| crystal | theory | ΔE of the hop [eV] |
|---|---|---|
| O migration along the O–Si⁴⁺–O path at the Si(001)/SiO<sub>2</sub> interface under +2.0% strain (model B, around site 12, Si–O–Si angles 138° and 133°) | r2SCAN (VASP, on a learned potential's structure) | -0.470 |
| Ge hopping along Si⁰-Si³⁺-O at a Si(110)/SiO2 interface, model B (entry 12: Si-Si 2.35 Å, Si-O-Si 128°) | DFT-HSE06 | 0.870 |